Simulation summary

Task: estimate the PBEsol + harmonic transition-state theory on rescaled r2SCAN geometries and vibrations result for interstitial carbon (C_i) diffusion in titanium trialuminide (TiAl3) (I4/mmm) (in the fastest direction, nearly isotropic) (remark: not checked against measurements).
Answer: log10 of the diffusion coefficient in m²/s at 100 °C -34.1, log10 of the diffusion coefficient in m²/s at 400 °C -21.4, log10 of the diffusion coefficient in m²/s at 800 °C -15.4, diffusion Ea (local Arrhenius slope, 400 °C) 2.11 eV and log10 of the diffusion pre-exponential factor D0 (m²/s) at 400 °C -5.6

Task: estimate the HSE06 on r2SCAN geometries result for an O atom (bonded to 2 In and 2 Ga; to 2 In and 1 Ga without the defect; 3.69 Å from the defect) at an O vacancy holding two H (charge 0; as two H on metals; the missing O was bonded to 1 In and 3 Zn; nearest metals Zn at 1.9 Å, Zn at 2.1 Å, In at 2.1 Å, Zn at 2.8 Å and Zn at 3.3 Å) in amorphous In-Ga-Zn-O (In:Ga:Zn = 3:1:1) (remark: such values missed their lab check; a learned potential made the glass).
Answer: ¹⁷O quadrupole coupling C_Q (eQV_zz/h) 2.79 MHz